Simulation summary

At the rev-vdW-DF2 level, monolayer GaSe-type InS on a polar α-In2Se3-type Ga2Se3 monolayer (1×1 on 1×1 supercells, polar layer strained to fit, its dipole pointing away from the GaSe-type InS on its sixfold side) (remark: not checked against measurements; sensitive to the choice of valence shells) shows a binding energy per area between adjacent layers of 16.90 meV Å⁻² and a perpendicular distance between facing atomic planes of neighbouring layers of 2.940 Å.
At the r2SCAN+rVV10 level, the PtSSe/PtSe2 heterobilayer (PtSSe on top, ordered Se-Pt-S from the bottom) under interlayer sliding from AbC AbC to AbC BcA stacking (anion positions in capital letters, lowest plane first, strained to remove the lattice mismatch) (remark: not checked against measurements) shows a binding energy between the layers in AbC AbC stacking of 19.04 meV Å⁻², an interlayer sliding barrier out of the AbC AbC stacking of 22.92 meV per unit cell, a sliding barrier per unit area out of AbC AbC stacking of 1.991 meV Å⁻², a sliding barrier relative to AbC BcA stacking of 15.02 meV per unit cell and an interlayer shear strength τs out of AbC AbC stacking of 501 MPa.
According to r2SCAN+rVV10, a bilayer of ZrSSe (Se-Zr-S from the bottom) on ZrS2 sliding from AbC AcB to AbC BaC stacking (sites lettered from the bottom, anions in capitals, strained to a common lattice) (remark: not checked against measurements) has an areal interlayer binding energy of the AbC AcB stacked bilayer of 16.29 meV Å⁻², an activation energy for interlayer sliding from AbC AcB stacking of 13.31 meV per unit cell, a sliding barrier per area out of AbC AcB stacking of 1.121 meV Å⁻², an activation energy for interlayer sliding from AbC BaC stacking of 11.26 meV per unit cell and a theoretical interlayer shear strength, sliding out of AbC AcB stacking of 255 MPa.
According to optB86b-vdW, single-layer HfSe2 stacked on polar single-layer CuInP2Se6 (commensurate √3×√3/1×1 stack, 30° relative rotation, matching strain applied to the polar layer, its dipole moment directed away from HfSe2, which faces its copper-free side) (remark: not checked against measurements; sensitive to the choice of valence shells) has a binding energy per area between adjacent layers of 21.72 meV Å⁻² and a perpendicular distance between facing atomic planes of neighbouring layers of 3.090 Å.
At the optB86b-vdW level, a 5-layer stack of BN in Ab Ba Ac Ca Ac stacking (site letters run upward through the stack, cations lowercase and anions uppercase) (remark: not checked against measurements; this method probably binds layers somewhat too strongly) shows an interlayer adhesion energy per interface of 25.41 meV Å⁻².
At the optB86b-vdW level, a bilayer of GaSe-type Ga2SSe (Se-Ga-Ga-S from the bottom) on ZrS2 sliding from AbC AccA to AbC BaaB stacking (anion positions in capital letters, lowest plane first, strained to remove the lattice mismatch) (remark: not checked against measurements; sensitive to the choice of valence shells) shows an interlayer binding energy (in AbC AccA stacking) of 20.86 meV/Å², a sliding barrier out of AbC AccA stacking of 21.58 meV per unit cell, an area-normalised sliding barrier out of AbC AccA stacking of 1.851 meV Å⁻², an energy barrier to sliding out of AbC BaaB stacking of 4.99 meV per unit cell and a theoretical interfacial shear strength for sliding out of AbC AccA stacking of 363 MPa.
At the rev-vdW-DF2 level, 2L-HfS2 (antiparallel, AbC AcB → AbC BaC sliding) (εxx = εyy = -4%, atomic planes listed from the bottom, A/B/C for anions and a/b/c for cations) (remark: not checked against measurements; this method probably binds layers somewhat too strongly) shows a binding energy per area between adjacent layers of 19.79 meV Å⁻², a sliding barrier ΔE of 10.91 meV per unit cell and an E_barrier/A for interlayer sliding of 1.045 meV Å⁻².
According to optB86b-vdW, 5L MoS2 (AbA/CaC/AcA/BaB/AbA) (site letters run upward through the stack, cations lowercase and anions uppercase) (remark: not checked against measurements; this method probably binds layers somewhat too strongly) has an interlayer adhesion energy per interface of 25.28 meV Å⁻².
At the rev-vdW-DF2 level, a bilayer of PtSSe (S-Pt-Se from the bottom) on HfS2 sliding from AbC AbC to AbC BcA stacking (sites lettered from the bottom, anions in capitals, strained to a common lattice) (remark: not checked against measurements; sensitive to the choice of valence shells) shows a binding energy between the layers in AbC AbC stacking of 20.31 meV Å⁻², an interlayer sliding barrier out of the AbC AbC stacking of 35.66 meV per unit cell, a sliding barrier per unit area out of AbC AbC stacking of 3.138 meV Å⁻², a sliding barrier relative to AbC BcA stacking of 6.41 meV per unit cell and an interlayer shear strength τs out of AbC AbC stacking of 650 MPa.
According to optB86b-vdW, a WSe2 multilayer of 5 layers stacked as AbA BcB CbC BcB CbC (site letters run upward through the stack, cations lowercase and anions uppercase) (remark: not checked against measurements; sensitive to the choice of valence shells) has an interlayer adhesion energy per interface of 25.28 meV Å⁻².
According to DFT-LDA, a bilayer of HfSSe (S-Hf-Se from the bottom) sliding from AbC AcB to AbC BaC stacking (site letters run upward through the stack, cations lowercase and anions uppercase) (remark: not checked against measurements; the LDA lacks long-range dispersion) has an areal interlayer binding energy of the AbC BaC stacked bilayer of 11.15 meV Å⁻².
According to optB86b-vdW, a bilayer of GaSe-type GaInS2 (S-In-Ga-S from the bottom) on HfSe2 sliding from AbC AbbA to AbC BccB stacking (sites lettered from the bottom, anions in capitals, strained to a common lattice) (remark: not checked against measurements; sensitive to the choice of valence shells) has an interlayer binding energy (in AbC AbbA stacking) of 20.90 meV/Å², a sliding barrier out of AbC AbbA stacking of 22.82 meV per unit cell, an area-normalised sliding barrier out of AbC AbbA stacking of 1.898 meV Å⁻², an E_barrier for interlayer sliding out of AbC BccB stacking of 7.67 meV per unit cell and a peak interlayer shear stress (out of AbC AbbA stacking) of 397 MPa.
At the optB86b-vdW level, the PtSe2/In2Te3 heterobilayer with polar α-In2Se3-type In2Te3 (cells: 2×2 on √3×√3, twist: 30°, polar layer: strained to match, dipole away from PtSe2, sixfold side at the interface) (remark: not checked against measurements; sensitive to the choice of valence shells) shows a binding energy per area between adjacent layers of 18.03 meV Å⁻² and a perpendicular distance between facing atomic planes of neighbouring layers of 3.310 Å.
According to rev-vdW-DF2, a bilayer of ZrSSe (S-Zr-Se from the bottom) on ZrSSe (Se-Zr-S from the bottom) sliding from AcB CbA to AcB AcB stacking (site letters run upward through the stack, cations lowercase and anions uppercase) (remark: not checked against measurements; sensitive to the choice of valence shells) has an interlayer binding energy (in AcB AcB stacking) of 18.98 meV/Å², a sliding barrier (out of AcB AcB stacking) of 30.64 meV per unit cell, a sliding barrier per area (out of AcB AcB stacking) of 2.567 meV/Å², a sliding barrier (out of AcB CbA stacking) of 2.40 meV per unit cell and a peak interlayer shear stress (out of AcB AcB stacking) of 453 MPa.
According to optB86b-vdW, the SnSSe/SnSe2 heterobilayer (SnSSe on top, ordered S-Sn-Se from the bottom) under interlayer sliding from AbC AbC to AbC BcA stacking (anion positions in capital letters, lowest plane first, strained to remove the lattice mismatch) (remark: not checked against measurements; sensitive to the choice of valence shells) has a binding energy between the layers in AbC AbC stacking of 21.04 meV Å⁻², an interlayer sliding barrier out of the AbC AbC stacking of 37.64 meV per unit cell, a sliding barrier per unit area out of AbC AbC stacking of 3.027 meV Å⁻², a sliding barrier relative to AbC BcA stacking of 6.49 meV per unit cell and an interlayer shear strength τs out of AbC AbC stacking of 559 MPa.
According to rev-vdW-DF2, a bilayer of SnSSe (Se-Sn-S from the bottom) on GaSe sliding from AbbA BaC to AbbA CbA stacking (anion positions in capital letters, lowest plane first, strained to remove the lattice mismatch) (remark: not checked against measurements; sensitive to the choice of valence shells) has an interlayer binding energy (in AbbA CbA stacking) of 16.80 meV/Å², a barrier to slide out of AbbA CbA stacking of 17.99 meV per unit cell, a sliding barrier per area (out of AbbA CbA stacking) of 1.461 meV/Å², a ΔE_slide out of AbbA BaC stacking of 13.84 meV per unit cell and a peak interlayer shear stress (out of AbbA CbA stacking) of 327 MPa.